| Crystal | Space group | System | Functional | Remark | Surface energy [J/m2] | measured |
|---|---|---|---|---|---|---|
| HfTiN | Cmmm | (010) face, 3.8 Å film | PET-OMAD-S (machine-learned potential) | - | 2.41 | - |
| hexagonal WSi2 | P6222 | (0001) surface, 6.6 Å film | PET-OMat-S (machine-learned potential) | - | 1.75 | - |
| C54 TiSi2 | Fddd | (010) surface, 8.2 Å film | GGA-PBE | doubtful: it includes the strain energy of another functional's geometry | 1.89 | - |
| CsCl-type iron rhodium | - | (110) face, 8.4 Å film | PW91 | doubtful: it includes the strain energy of another functional's geometry | 1.86 | - |
| magnesium germanium nitride | R3m | (112̄0) face, 8.0 Å film | GGA-PBEsol | - | 1.26 | - |
| antifluorite dicalcium silicide | - | (111) face, 16.6 Å film | r²SCAN+D3(BJ) | doubtful: it includes the strain energy of another functional's geometry | 0.65 | - |
| AuCuSn2 | Pnnm | (010) surface, 10.9 Å film | rev-vdW-DF2 | doubtful: it includes the strain energy of another functional's geometry | 0.76 | - |
| Si₃C | R3m | (112̄0) face, 9.9 Å film | PET-OMAD-S (machine-learned potential) | - | 0.90 | - |
| wurtzite aluminum phosphide | P6₃mc | (112̄0) face, 9.7 Å film | LDA | doubtful: it includes the strain energy of another functional's geometry | 1.00 | - |
| NaMnP | P4/nmm | (100) face, 9.3 Å film | GGA-PBEsol | - | 1.15 | - |
| stishovite (SiO2) | P42/mnm | (110) surface, 8.9 Å film | GGA-PBEsol | - | 1.47 | SiO2 (amorphous, fused silica): mean surface energy 0.3 J/m² (approximate, solid-vapour) |
| calcium cyanamide | R3̄m | (112̄0) face, 5.6 Å film | GGA-PBE | - | 0.66 | - |
| TiWGe2Si2 | F222 | (110) surface, 6.2 Å film | GGA-PBEsol | - | 2.15 | - |
| Ga₂BAsSb₂ | Imm2 | (100) face, 7.9 Å film | r²SCAN | doubtful: it includes the strain energy of another functional's geometry | 0.45 | - |
| molybdenum phosphide | P6₃/mmc | (101̄0) face, 8.3 Å film | GGA-PBEsol | - | 1.77 | - |
| GeSb₂Se₂Te₂ | R3̄m | (101̄1) face, 11.0 Å film | GGA-PBEsol | - | 0.29 | - |